Calculated properties

At the HSEsol level, a (0001)-oriented film of Cu$_{3}$Sn (around 8 Å in thickness) (remark: doubtful: this k-mesh is coarse for a metal) shows a work function of 4.73 eV. At the LDA level, a neutral Ag vacancy in RuNi2AgAl4 in P4/mmm (32-atom cell, from the pure elements) shows a formation energy of -0.11 eV.